Computed values

A thin (100)-oriented layer of Al4Ti (around 11 Å thick, {210} surface in the parent cubic setting, substitutional Ga on the outermost Al sites) was studied in PBE, where its work function equals 4.43 eV.
Within PET-OMAD-S (machine-learned potential), a neutral Si vacancy (site 2 of 4) in SiGe (P3m1) (32-atom cell, Si-rich) is found to have a formation energy of 2.53 eV.
An isolated sheet of Mo3Se2S4 was studied in PBE, where its formation energy equals -0.83 eV per atom.
The point defect Cu_Ni in trigonal NiFe2 (P-3m1) (1 of 9 replaced) was studied in PBEsol, where its density of states within about 0.4 eV of the Fermi level equals 1.275 states/eV per atom, its spin polarisation near the Fermi level equals -34.11 %, its net spin moment of the cell equals 48.48 μB and its largest spin moment on one atom equals 2.381 μB.
Si3C2Ge (C2221) was studied in HSE06@PBE, where its theoretical band gap equals 0.97 eV.
As measured, ZrSi2 (Cmcm) has a band gap of 0 eV (metallic, no gap). Within PW91, monoclinic zirconium disilicide (P2_1/m) is found to have a theoretical band gap of 0.00 eV.
orthorhombic Cd2ZnMgO4 (Amm2) was studied in MACE-MPA-0 (machine-learned potential), where its formation energy equals -1.62 eV per atom.
The point defect As_S^0 (site 2 of 3) in a sheet of As4S3Se3 (cell size N_atoms = 30) was studied in PBE, where its height between the outermost atoms equals 5.783 Å, its mean outward shift of the defect site's first shell of neighbours equals -0.055 Å and its largest shift of a host atom equals 0.128 Å.